First-principles data

* C$_{17}$H$_{13}$N$_3$OS (P2$_1$/m, no. 11): r²SCAN+rVV10 modulus of the sulfur nuclear quadrupole coupling e²Qq/h 30.5 MHz, highest ν$_{NQR}$(S) 16.9 MHz
* K2AgAsBr6 (R-3): r²SCAN+rVV10 modulus of the bromine nuclear quadrupole coupling e²Qq/h 256 MHz, highest ν$_{NQR}$(Br) 128 MHz
* MgPtGa$_2$ (Cmcm, no. 63): r2SCAN modulus of the gallium nuclear quadrupole coupling e²Qq/h 15.6 MHz, highest ν$_{NQR}$(Ga) 7.90 MHz
* CsKAgBr$_3$ (P2$_1$/m, no. 11): r²SCAN+rVV10 modulus of the potassium nuclear quadrupole coupling e²Qq/h 0.493 MHz, highest ν$_{NQR}$(K) 0.250 MHz, principal component of the electric field gradient at the silver site -2.33 ×10²¹ V/m², (V$_{xx}$ − V$_{yy}$)/V$_{zz}$ at the Ag site 0.05
* RbBiHgI6 (P312): r²SCAN+rVV10 modulus of the bismuth nuclear quadrupole coupling e²Qq/h 5.87 MHz, highest ν$_{NQR}$(Bi) 0.978 MHz, principal component of the electric field gradient at the iodine site -34.4 ×10²¹ V/m², (V$_{xx}$ − V$_{yy}$)/V$_{zz}$ at the I site 0.57, modulus of the iodine nuclear quadrupole coupling e²Qq/h 573 MHz, highest ν$_{NQR}$(I) 163 MHz
* La2ThPN5 (I4/mcm): r2SCAN modulus of the thorium nuclear quadrupole coupling e²Qq/h 457 MHz, highest ν$_{NQR}$(Th) 137 MHz, principal component of the electric field gradient at the phosphorus site -0.84 ×10²¹ V/m², (V$_{xx}$ − V$_{yy}$)/V$_{zz}$ at the P site 0.00
* NaScPuBr$_6$ (P-31c, no. 163): r²SCAN+U modulus of the scandium nuclear quadrupole coupling e²Qq/h 8.14 MHz, highest ν$_{NQR}$(Sc) 1.70 MHz, principal component of the electric field gradient at the bromine site -12.8 ×10²¹ V/m², (V$_{xx}$ − V$_{yy}$)/V$_{zz}$ at the Br site 0.58, modulus of the bromine nuclear quadrupole coupling e²Qq/h 95.6 MHz, highest ν$_{NQR}$(Br) 50.4 MHz
* RbLi₂PuCl₆ (R3̄, #148): r²SCAN+U modulus of the lithium nuclear quadrupole coupling e²Qq/h 0.0073 MHz, highest ν$_{NQR}$(Li) 0.0037 MHz, principal component of the electric field gradient at the chlorine site 2.26 ×10²¹ V/m², (V$_{xx}$ − V$_{yy}$)/V$_{zz}$ at the Cl site 0.45, modulus of the chlorine nuclear quadrupole coupling e²Qq/h 4.47 MHz, highest ν$_{NQR}$(Cl) 2.31 MHz